DFT results

Q: What does PBEsol give for monoclinic ordered CsAg2Cl2I0.5Br0.5 (space group Pm) (uniaxial strain ε = -1.6% along [001])?
A: The computed smallest direct gap is 2.059 eV.

Task: estimate the r²SCAN+rVV10 result for Mo2S2SeTe (space group P3m1) (+1% biaxial strain in the (0001) plane).
Answer: volume 20.8 Å³ per atom

Q: What does PBEsol give for rhombohedral K4CdP2 (space group R-3m)?
A: The volume is 35.1 Å³ per atom.

Task: estimate the r²SCAN result for tetragonal Li2BaTa2O7 (space group I4/mmm).
Answer: volume 12.0 Å³ per atom

Q: What does SevenNet-l3i5 (machine-learned potential) give for rhombohedral ordered Ge1.5Sn1.5N4 (space group R-3m)?
A: The formation energy is 0.16 eV per atom.

Q: What does MACE-MPA-0+D3(BJ) (machine-learned potential) give for monoclinic InScAl2Se6 (space group Cm) (remark: without LO-TO splitting)?
A: The highest zone-center phonon is 354 cm⁻¹.

Q: What does HSE06@PBE give for orthorhombic ordered Mg0.5Zn0.5S0.75Se0.25 (space group Amm2) ((100) biaxial strain, ε = +2%)?
A: The computed smallest direct gap is 2.836 eV.

Q: What does rVV10 give for hexagonal NbMoTe4 (space group P-6m2) (uniaxial strain ε = -4.5% along [11-20])?
A: The mean transverse strain is 1.927 %.